Computed values

We ran DFT-r2SCAN on monoclinic PdScAs [P2<sub>1</sub>/m] and found that its DOS at E<sub>F</sub> is 0.12 per eV per atom.
We ran r²SCAN+rVV10 on cubic FeC<sub>4</sub>PH<sub>12</sub>Br<sub>4</sub> [F-43m] and found that its modulus of rigidity (G) is 5.1 GPa, its Young's modulus is 12.7 GPa, its Poisson's ratio (μ) is 0.26, its density is 2.36 g/cc, its bulk modulus B is 8.7 GPa and its Ranganathan–Ostoja-Starzewski anisotropy index is 0.01.
We ran DFT-r2SCAN on monoclinic Ag<sub>3</sub>OF [P2<sub>1</sub>/c] and found that its m<sub>e</sub>* (DOS) is 1.4 m_e, its effective density of states in the conduction band at 300 K is 4.2e+19 cm^-3, its energy separation between the two lowest conduction bands is 0.43 eV, its hole effective mass is 1.2 m_e, its m*<sub>DOS</sub>,h is 3.3 m_e and its effective density of states in the valence band at 300 K is 1.5e+20 cm^-3.
When recoil-free γ-ray resonance absorption by iridium-193 in monoclinic Ir<sub>2</sub>NiMg<sub>8</sub> [C2/m] is calculated with DFT-r2SCAN, the chemical isomer shift of Ir relative to iridium metal is 0.92 mm/s.
We ran DFT-r2SCAN on monoclinic barium superoxide [C2] and found that its average electron effective mass is 20.00 m_e.
We ran r²SCAN+rVV10 on trigonal NbNaCsBr<sub>6</sub> [P-31c] and found that its effective mass of electrons in the (001) plane is 3.0 m_e and its conduction-band effective mass along c is 10 m_e.
We ran DFT-r2SCAN on Ca2NiIr3Ga4 [P-4m2] and found that its calcium 3d density of states at the Fermi energy per eV per calcium atom is 0.18, its nickel 3d density of states at the Fermi energy per eV per nickel atom is 0.29, its iridium 5d density of states at the Fermi energy per eV per iridium atom is 0.36, its gallium 4s density of states at the Fermi energy per eV per gallium atom is 0.055 and its gallium 4p density of states at the Fermi energy per eV per gallium atom is 0.28.
We ran r²SCAN+rVV10 on C12H12CoN2O6V2 [P-1] and found that its N 2p orbital occupancy per atom is 3.5, its normalized first moment of the occupied N 2p projected density of states about the VBM is -5.14 eV, its H 1s orbital occupancy per atom is 0.7, its normalized first moment of the occupied H 1s projected density of states about the VBM is -6.29 eV, its Co 3d orbital occupancy per atom is 7.2 and its normalized first moment of the occupied Co 3d projected density of states about the VBM is -2.12 eV.
We ran r²SCAN+rVV10 on tetragonal AlZnCu<sub>2</sub>Te<sub>4</sub> [I-42m] and found that its distance between the nearest copper and tellurium atoms is 2.55 Å, its distance between the nearest zinc and tellurium atoms is 2.62 Å and its distance between the nearest aluminum and tellurium atoms is 2.63 Å.
We ran r²SCAN+rVV10 on triclinic (N<sub>2</sub>H<sub>5</sub>)<sub>2</sub>(C<sub>2</sub>N<sub>8</sub>) [P-1] and found that its formation energy relative to the convex hull is 240 meV per atom, its E<sub>coh</sub> is 4.00 eV atom⁻¹ and its density is 1.61 g/cc.
When monoclinic MnN<sub>2</sub>H<sub>4</sub>F<sub>2</sub> [C2/m] is calculated with r²SCAN+rVV10, the formation energy relative to the convex hull is 60 meV per atom, the E<sub>coh</sub> is 3.85 eV atom⁻¹ and the density is 2.91 g/cc.
We ran DFT-r2SCAN on Sc2PdPt3Si4 [P-4m2] and found that its L* value is 73, its a* value is 1, its CIELAB b* is 0.00 and its CIE 1976 a,b chroma is 1.
When rhombohedral Mo<sub>3</sub>Te<sub>4</sub> [R-3] is calculated with DFT-r2SCAN, the L* value is 68, the a* value is 4, the CIELAB b* is -4 and the CIE 1976 a,b chroma is 6.
We ran DFT-r2SCAN on orthorhombic Mg<sub>10</sub>CaLi<sub>2</sub> [Fmmm] and found that its interband contribution to ε<sub>2</sub> at 3 eV is 3.8 and its interband contribution to ε<sub>2</sub> at 5 eV is 1.0.
When AgAl5Se8 [C2] is calculated with DFT-r2SCAN, the conduction-band effective mass along c is 0.17 m_e, the electron m* (∥ b) is 0.35 m_e and the electron effective mass along [100] is 0.37 m_e.
When monoclinic Pb<sub>4</sub>O<sub>2</sub>SBr<sub>2</sub> [C2/m] is calculated with DFT-HSE06, the theoretical band gap is 2.41 eV.
When rhombohedral Zr<sub>4</sub>BaTe<sub>8</sub> [R-3m] is calculated with r²SCAN+rVV10, the Ba 5p orbital occupancy per atom is 6.0, the Ba 5p-band center vs. E<sub>F</sub> (occupied states) is -14.43 eV, the Zr 4d orbital occupancy per atom is 2.9, the Zr 4d-band center vs. E<sub>F</sub> (occupied states) is -3.04 eV, the Te 5s orbital occupancy per atom is 1.8 and the Te 5s-band center vs. E<sub>F</sub> (occupied states) is -11.52 eV.
We ran DFT-r2SCAN on trigonal CdMg<sub>2</sub>Tl<sub>3</sub>F<sub>9</sub> [P-3m1] and found that its effective mass of electrons in the (001) plane is 0.57 m_e and its conduction-band effective mass along c is 0.55 m_e.
When monoclinic IrZn<sub>2</sub>Br<sub>8</sub> [C2/m] is calculated with r²SCAN+rVV10, the m*<sub>DOS</sub>,h is 6.7 m_e, the effective density of states in the valence band at 300 K is 4.3e+20 cm^-3 and the energy separation to the next valence band of the same spin is 0.00 eV.
When tetragonal Pt<sub>14</sub>PdMg [P4/mmm] is calculated with DFT-r2SCAN, the N(E<sub>F</sub>) including spin-orbit coupling is 1.29 per eV per atom.
We ran DFT-HSE06 on perovskite TmLaO<sub>3</sub> (remark: 4f levels left out) and found that its theoretical minimum direct band gap is 6.45 eV.
We ran DFT-r2SCAN on orthorhombic NbRuSr<sub>4</sub>O<sub>8</sub> [Cmmm] and found that its bandgap pressure coefficient α<sub>P</sub> is -20.2 meV/GPa, its theoretical slope of E<sub>g</sub> versus the natural logarithm of volume is 2.82 eV, its theoretical logarithmic volume derivative of the minimum direct bandgap is 2.67 eV, its logarithmic derivative of the magnetic moment with respect to volume is 0.19 and its bulk modulus B is 140 GPa.
When NaCa2Al4(CO3)4(OH)8Cl [P4/nmm] is calculated with r²SCAN+SOC, the SOC-induced valence-band spin splitting is 0.00 meV, the valence-band spin-splitting constant is 0.00 eV Å, the CB spin splitting is 0.00 meV and the spin-splitting coefficient α for conduction electrons is 0.00 eV Å.
We ran r²SCAN+rVV10 on triclinic C<sub>11</sub>H<sub>17</sub>Br<sub>2</sub>InN<sub>4</sub>OS [P-1] and found that its theoretical band gap is 2.06 eV.